{"compound": "a-Y0.7Ta0.3O1.54N0.17/GaN insulator-semiconductor interface", "method": "r²SCAN with hybrid band edges", "remark": "a learned potential made the glass", "valence-band edge of GaN above that of Y0.7Ta0.3O1.54N0.17 [eV]": 0.73}
{"compound": "crystalline Re3Zr on top of a-ZrO2", "method": "r²SCAN with HSE06 band edges", "remark": "a learned potential made the glass; doubtful", "φBp [eV]": 4.045}
{"compound": "amorphous La0.5Sc0.5O0.91N0.39 on GaN", "method": "r²SCAN with hybrid band edges", "remark": "a learned potential made the glass", "valence-band edge of GaN above that of La0.5Sc0.5O0.91N0.39 [eV]": -0.551}
{"compound": "Hf3Pd on top of a-ZrO2", "method": "r²SCAN with HSE06 band edges", "remark": "a learned potential made the glass; doubtful", "φBp [eV]": 4.187}
{"compound": "crystalline RuTc on top of a-ZrO2, with 2 O/nm² at the interface", "method": "r²SCAN with HSE06 band edges", "remark": "a learned potential made the glass; doubtful", "φBp [eV]": 3.566}
{"compound": "amorphous Ta0.7Ca0.3O2.05 on 4H-SiC", "method": "r²SCAN with hybrid band edges", "remark": "a learned potential made the glass", "valence-band edge of 4H-SiC above that of Ta0.7Ca0.3O2.05 [eV]": 2.495}
{"compound": "Zr3Pt on top of a-Al2O3", "method": "r²SCAN with HSE06 band edges", "remark": "a learned potential made the glass; doubtful", "φBp [eV]": 4.586}
{"compound": "crystalline RhRu on top of a-Al2O3", "method": "r²SCAN with HSE06 band edges", "remark": "a learned potential made the glass; doubtful", "φBp [eV]": 3.58}
{"compound": "largely disordered CdPt on amorphous HfO2 with 4.5 O/nm² between them", "method": "r²SCAN with HSE06 band edges", "remark": "a learned potential made the glass; doubtful", "φBp [eV]": 2.483}
{"compound": "Cu3Co on top of a-HfO2", "method": "r²SCAN with HSE06 band edges", "remark": "a learned potential made the glass; doubtful", "φBp [eV]": 3.871}
{"compound": "a-Al0.7Si0.3O1.2N0.3/GaN insulator-semiconductor interface", "method": "r²SCAN with hybrid band edges", "remark": "a learned potential made the glass", "valence-band edge of GaN above that of Al0.7Si0.3O1.2N0.3 [eV]": 0.599}
{"compound": "W3Pt on top of a-Al2O3", "method": "r²SCAN with HSE06 band edges", "remark": "a learned potential made the glass; doubtful", "φBp [eV]": 3.803}